LiV2O4 (Fd-3m) (started as Fd-3m) was studied in DFT-PBE, where its magnetic moment equals 0.4 μB/atom.

trigonal selenium (#154) was studied in DFT (LDA) (remark: doubtful: it relaxed to a cell whose proportions differ from the given one's by over 8%), where its shear modulus (Hill average) equals 26.23 GPa, its Young's modulus (Hill average) equals 64.29 GPa, its elastic constant C11 equals 53.42 GPa, its elastic constant C12 equals 15.15 GPa and its elastic constant C13 equals 35.10 GPa. When Se (P3221) is measured, the shear modulus is 6.46 GPa (gray), the Young's modulus is 24 GPa, the C11 is 18.7 GPa (hexagonal, single crystal, 300 K), the C12 is 7.1 GPa (hexagonal, single crystal, 300 K) and the C13 is 26.2 GPa (hexagonal, single crystal, 300 K).

Within DFT-PBEsol, TiAlSnLaO$_{6}$ (#216) (uniaxial strain ∥ [001]: -2.4%) is found to have an electron effective mass of 1.34 m_e.

Within DFT-PBEsol, CuY$_{2}$NaS$_{4}$ (#63) is found to have a volume of 21 Å³/atom.

Within PBE+D3(BJ), CdIn2Se4 (P-42m) (-3.6% uniaxial strain along [100], other dimensions held) is found to have a calculated band gap of 0.9 eV. As measured, unstrained CdIn2Se4 (α, P-42m) has a band gap of 1.61 eV (83 K, indirect, photoconductivity).

Within GFN1-xTB (tight binding), AlB$_{3}$N$_{4}$ (#25) (remark: doubtful: it relaxed to a cell whose proportions differ from the given one's by over 8%) is found to have a volume of 12 Å³/atom.

Within DFT-PBEsol, YLaH$_{6}$O$_{6}$ (#174) (cell parameters taken from YInH$_{6}$O$_{6}$) (remark: without LO-TO splitting) is found to have a highest zone-center phonon of 3627 cm-1.

ordered CdS$_{0.5}$Se$_{0.5}$ (#129) was studied in rVV10, where its density of states within about 0.2 eV of the Fermi level equals 0.191 states/eV per atom.

Within DFT-PBEsol, ordered Ge$_{0.375}$Si$_{0.625}$ (#38) ((001)-plane biaxial strain: +1.5%) is found to have a lowest optical phonon at the zone centre (negative if imaginary) of 77.67 cm⁻¹.

WGeSi (#107) (+2.25% biaxial strain in (100), no Poisson relaxation) was studied in LAK, where its calculated band gap equals 0.0 eV.

Within GFN1-xTB (tight binding), TiSi$_{6}$C$_{7}$ (#160) (uniaxial strain ∥ [0001]: -1.5%) is found to have a volume of 11 Å³/atom.

Within PBE+D3(BJ), ReMo$_{3}$S$_{8}$ (#187) (+3% biaxial strain in (0001), no Poisson relaxation) is found to have a mean distance to the nearest neighbour of 2.414 Å, a shortest distance from Re to its first shell of neighbours of 2.390 Å and a longest distance from Re to its first shell of neighbours of 2.390 Å.

LaBiAl2O6 (I-42m) (at 1.5 GPa) was studied in DFT-PBEsol, where its calculated smallest direct gap equals 2.462 eV.

Within DFT-PBEsol, NiCo$_{2}$Ir (#156) is found to have a formation energy of 0.1 eV/atom.

Within DFT-PBEsol, FeSb2 (I4/mcm) (-1% uniaxial strain along [001]) is found to have a mean transverse strain of 0.261 %.

Within LAK, a freestanding sheet of NiRuCl$_{6}$ is found to have an electron affinity of 6.1 eV.